Calculated properties

Compound  Space group  System  Theory  Remark  Result
orthorhombic ScPtGe  No. 62  -  PBEsol  -  volume 17.0 Å³ per atom
CaY3  -  (0001) film, about 11 Å thick ({0001} on the underlying hexagonal axes), with La for the outermost Ca  r2SCAN  -  electronic density of states near the Fermi level (within about 0.2 eV) 1.706 states/eV per atom
Rb2TeSe2  Cmc21  -  MS0  doubtful  average electron effective mass 0.47 m0
tetragonal Sr2Cu3Se2O2  No. 139  neutral Se monovacancy (V_Se), 36-atom host supercell  PBEsol  doubtful: a missing or small moment may come from starting with too little spin, or none  electronic density of states near the Fermi level (within about 0.4 eV) 0.286 states/eV per atom